DFT results

* BaTi2As2 (space group I4/mmm), double counting: fixed, bands: r2scan, kelvin: 600: r²SCAN+DMFT at 600 K with a fixed double counting, paramagnetic band gap of the paramagnetic state from DMFT 0.0 eV, mass renormalisation factor within DMFT 1.29, Sommerfeld constant per formula unit calculated within DMFT 13.6 mJ/(mol K²), DMFT long-time local moment along one axis in the paramagnetic state, maximum over sites 0.28 μB, largest unscreened (instantaneous) local moment along one axis within DMFT 1.61 μB
* NiSnSb2S6 (space group P21/c): r²SCAN+rVV10 volume per atom 21 Å³/atom
* BaNi2SiO6 (space group P-6c2): r²SCAN+U theoretical density 5.03 g/cm3, E_hull (compound itself excluded from the hull) 87 meV/atom
* TiNiGe (space group R3m): r2SCAN shear modulus of elasticity 91 GPa, Young's modulus 229 GPa